First-principles data

layered Ruddlesden-Popper perovskite Ba₄Zr₃O₁₀, (001) film, biaxial ε = -2%, Cmce structure, a and b (a ≤ b) along the ideal RP cell / DFT-LDA (remark: the same calculation in r2SCAN+rVV10 missed its lab check; the Ruddlesden-Popper cell can't hold tilts that may lower it; r2SCAN+rVV10 missed a lab check of how strain shifts anatase's soft mode) / soft-mode frequency along a 122 cm-1 / soft-mode frequency along b 122 cm-1 / soft-mode frequency along c 157 cm-1 / soft-mode share of the ionic permittivity along a 0.22 / soft-mode share of the ionic permittivity along b 0.22 / soft-mode share of the ionic permittivity along c 0.28
hydroxylated α-Al₂O₃(0001) surface with 15.3 bridging OH groups per nm², O atom (in C4FeO4; bonded to C; 3.8 Å above the adsorbate-free surface's top heavy atom; one of 2 alike) of the adsorbed product of the step Fe(CO)5 → Fe(CO)4* + CO, θ = 0.73 nm⁻² / HSE06 ΔSCF on r2SCAN+rVV10 geometries (remark: its lab check passed, but had no case like this; the product may have lower forms; less sure, as electrons probably drifted into a level that the hole pulls down) / core-level O 1s binding energy (from the vacuum level of the adsorbate-free surface, calibrated to one measured line) 537.42 eV / core-level O 1s binding-energy shift (relative to the substrate's own line) 3.26 eV
monoclinic hafnium oxide (space group P2₁/c), F substituting for O next to Sr substituting for Hf, charge 0, spin 1/2, on the O site with 3 Hf at a mean 2.08 Å, about C1 symmetry, nucleus: F with 2 Hf at 2.07 to 2.20 Å and 1 Sr at 2.30 Å, part of the defect, 3.09 Å from the atom with the most spin / DD-PBE0 on HSE06 geometries (remark: this charge is never the stable one) / isotropic ¹⁹F hyperfine coupling a -0.67 MHz / axial ¹⁹F hyperfine coupling b (A∥ = a + 2b) 1.79 MHz / net spin on the atom (in its Voronoi cell) 0.000 electrons
(101) surface of α-cristobalite SiO₂ with OCH₃ at a coverage of 4.9 nm⁻², O atom (in HO2; bonded to H and O; donating an H bond to O) of reacted O2 (turned into HO2 (with H from the slab, on C)), θ = 0.61 nm⁻² / HSE06 ΔSCF on r2SCAN+rVV10 geometries (remark: its lab check passed, but had no case like this; other products may be lower; less sure, as electrons probably drifted into a level that the hole pulls down) / core-level O 1s binding energy (from the vacuum level of the adsorbate-free surface, calibrated to one measured line) 538.30 eV / core-level O 1s binding-energy shift (relative to the substrate's own line) 1.50 eV
Ge4Se3S (space group P-1), Bi on Se's site, an ordered alloy, on the 2i site with 3 Ge neighbours at a mean 2.57 Å, with the pure elements as reservoirs / r2SCAN+rVV10 with HSE06 band edges (remark: not checked against measurements) / formation energy with Fermi level in mid gap 1.71 eV / most stable charge with Fermi level in mid gap -1 e
wurtzite aluminum nitride, Sb substituting for N, charge +1, spin 1/2, about C3v symmetry, nucleus: Al with 3 N at 1.86 to 1.87 Å and 1 Sb at 2.39 Å, 2.39 Å from the atom with the most spin, mean of 3 alike / r2SCAN on HSE06 geometries / quadrupole coupling eQVzz/h of ²⁷Al 6.33 MHz / net spin on the atom (in its Voronoi cell) 0.016 electrons
Si(100)-(2×1), with one OH and one H on each dimer, and every OH on the same side of the row, C atom (in a molecule with no bond to the surface; bonded to 2 O and C) of intact adsorbed CF3COOH, coverage 0.85 per nm² / PBEsol ΔSCF on r2SCAN+rVV10 geometries (remark: the surface is metastable, as it has a lower form; at best metastable, as a reacted form is lower; less sure, as electrons probably drifted into a level that the hole pulls down; a charge-transfer final state, so the main line may lie higher) / core-level C 1s binding energy (from the vacuum level of the adsorbate-free surface, calibrated to one measured line) 292.98 eV
hydrogen-covered silicon (001)-2×1 surface with a single subsurface phosphorus atom immediately under the reacting site, reaction GeH4(g) + H* → GeH3* + H2(g) (exchange with a surface group; the molecule's Ge atom gives one of its own H atoms to the leaving group, and takes the surface's) at a surface Si atom, periodic surface cell, 2.36 nm² / transition-state theory on r2SCAN+rVV10 (remark: not checked against measurements) / log10 of the rate of crossing the barrier in s⁻¹ (from the gas at 1 Torr, per free site, 400 °C) -9.2 / log10 of the rate of crossing the barrier in s⁻¹ (from the gas at 1 Torr, per free site, 600 °C) -5.9 / log10 of the rate of crossing the barrier in s⁻¹ (from the gas at 1 Torr, per free site, 800 °C) -3.7 / log10 of the rate of crossing the barrier in s⁻¹ (from the gas at 1 Torr, per free site, 1000 °C) -2.2
MgZnO2 (Pmc21) with Al on 3.12% of the Mg sites (6.6×10²⁰ cm⁻³), ordered alloy, periodic array of neutral dopants, at the undoped r2SCAN lattice, no spin-orbit coupling / r2SCAN meta-GGA (remark: not checked against measurements) / Fermi level above the conduction band edge 0.748 eV
isolated Al adatom on Mo(110) under 1.5% biaxial compressive strain / DFT (PBEsol) (remark: not checked against measurements) / hopping diffusion barrier in the easiest direction 0.461 eV
diffusion of subsurface Si toward the Rh(110) surface, 1.6 Si atoms/nm² coverage, out of the favoured site 2.15 to 4.3 Å below the surface into the favoured surface site / RPBE on rescaled rev-vdW-DF2 geometries (remark: not checked against measurements; metastable, as a structure with a displaced host atom lies over 1 eV lower; a whole plane shifted sideways, so it may depend on the slab's size; the saddle leads to a state with a displaced host atom; not the effective barrier, as the route passes a lower minimum that would trap the atom) / energy of the saddle point relative to the starting site (without zero-point energy) 0.27 eV
ordered Hf₀.₅Zr₀.₅O₂ (space group P1̄), Sr substituting for Hf, ordered alloy / r2SCAN meta-GGA / Bader charge of the Sr atom (defect charge 0) 1.58 e / Bader charge of the Sr atom (defect charge -2) 1.57 e